DFT-LDA gives substitutional Au on the Zn site in MgHg2ZnTe4 (space group P3m1) (sublattice concentration 1/4) a calculated energy of the lowest unoccupied state relative to the highest occupied state of 0.000 eV.
HLE17 predicts that substitutional Mo on the Cu site in copper(I) tetracyanoborate (CuBC4N4) (space group P-43m) (sublattice concentration 1/4) (remark: doubtful: the cell's symmetry or starting geometry may have kept it from a lower structure) has a calculated energy of the lowest unoccupied state relative to the highest occupied state of 0.000 eV.
r²SCAN0 gives substitutional B on the C site in KCN6O2 (space group P-1) (sublattice concentration 1/4) a calculated energy of the lowest unoccupied state relative to the highest occupied state of 2.622 eV, a net spin magnetic moment per cell of 1 Bohr magnetons and a largest local spin magnetic moment μ_spin of 0.203 Bohr magnetons.
SOGGA predicts that S substituting for P (site 4 of 4) in In3Ga3P4Sb2 (space group Pmm2) (1 in 8) has a calculated energy of the lowest unoccupied state relative to the highest occupied state of 0.000 eV.
HSE06+D3(BJ) gives substitutional vanadium on the Te site (site 1 of 3) in monoclinic arsenic tritelluride (16.7% V doping) (remark: doubtful: the moment doesn't fit the electron count, so bands are partly filled on this k-mesh) a calculated energy of the lowest unoccupied state relative to the highest occupied state of 0.000 eV, a net spin magnetic moment per cell of 1.434 Bohr magnetons and a largest local spin magnetic moment μ_spin of 1.817 Bohr magnetons.
HSE predicts that α-lead dioxide (space group Pbcn) has a calculated energy of the lowest unoccupied state relative to the highest occupied state of 0.181 eV.
HSE gives Pd substituting for Sn in stannite Cu2HgSnSe4 (space group I-42m) (1 in 5) (remark: doubtful: a missing or small moment may come from starting with too little spin, or none) a calculated energy of the lowest unoccupied state relative to the highest occupied state of 0.000 eV.
HSE12 predicts that substitutional Fe on the Zr site in lanthanum zirconate pyrochlore (sublattice concentration 1/8) has a calculated energy of the lowest unoccupied state relative to the highest occupied state of 1.664 eV, a net spin magnetic moment per cell of 4 Bohr magnetons and a largest local spin magnetic moment μ_spin of 3.623 Bohr magnetons.
DD-RSH-CAM predicts that substitutional vanadium on the Ge site in orthorhombic germanium monosulfide (sublattice concentration 1/16) has a calculated energy of the lowest unoccupied state relative to the highest occupied state of 1.752 eV, a net spin magnetic moment per cell of 3 Bohr magnetons and a largest local spin magnetic moment μ_spin of 2.564 Bohr magnetons.
DFT-LDA gives a neutral Li vacancy defect (site 2 of 5) in Li8TeSe3O16 (space group P2) (28 atoms/cell) a calculated energy of the lowest unoccupied state relative to the highest occupied state of 0.000 eV.
PBE0 gives substitutional Co on the Mn site in RbMnI3 (space group P63/mmc) (sublattice concentration 1/6) a calculated energy of the lowest unoccupied state relative to the highest occupied state of 3.618 eV, a net spin magnetic moment per cell of 2 Bohr magnetons and a largest local spin magnetic moment μ_spin of 4.528 Bohr magnetons.
ωB97X gives a neutral F interstitial defect in RbHgBiBr6 (space group P312) (27 atoms/cell) a calculated energy of the lowest unoccupied state relative to the highest occupied state of 5.791 eV, a net spin magnetic moment per cell of 1 Bohr magnetons and a largest local spin magnetic moment μ_spin of 0.332 Bohr magnetons.
HSE gives In8N3P2As3 (space group Pm) a calculated energy of the lowest unoccupied state relative to the highest occupied state of 0.000 eV.
r²SCANh predicts that ZrI2Cl (space group Amm2) has a calculated energy of the lowest unoccupied state relative to the highest occupied state of 0.945 eV.
r²SCAN gives substitutional Re on the Ti site in ilmenite-type zinc metatitanate (space group R-3) (sublattice concentration 1/8) a calculated energy of the lowest unoccupied state relative to the highest occupied state of 1.364 eV.
HSE gives a neutral O interstitial in La4Zn3Bi8 (space group Fmm2) (30-atom cell) a calculated energy of the lowest unoccupied state relative to the highest occupied state of 0.000 eV.